First-principles data

We ran HSE06 on the Mg_Zr–N_O center in monoclinic zirconium(IV) oxide (lowest-energy configuration for each charge state) (remark: the supercell may bias an open shell's anisotropy; not checked against measurements) and found that its lowest principal value of the force dipole tensor at defect charge q = 0 (positive when it dilates the crystal) is -4.1 eV, its intermediate eigenvalue of the elastic dipole tensor in charge state 0 (positive for lattice expansion) is -1.2 eV and its maximum eigenvalue of the elastic dipole tensor Pij for q = 0 (positive = expansive) is 5.1 eV.

When the Lu_Hf–Nb_Hf center in monoclinic hafnium(IV) oxide (lowest-energy configuration for each charge state) is calculated with HSEsol (remark: not checked against measurements), the lowest principal value of the force dipole tensor at defect charge q = 0 (positive when it dilates the crystal) is -0.8 eV, the intermediate eigenvalue of the elastic dipole tensor in charge state 0 (positive for lattice expansion) is 1.2 eV and the maximum eigenvalue of the elastic dipole tensor Pij for q = 0 (positive = expansive) is 3.5 eV.